Crystal, Symmetry, Functional, Stabilization energy of the best altermagnetic state over the best non-altermagnetic state [meV per magnetic atom]
Ba2Mn2O5, #40, DFT-r2SCAN, -14.0
Ag2VO(P2O7), #14, r2SCAN+U, -1.0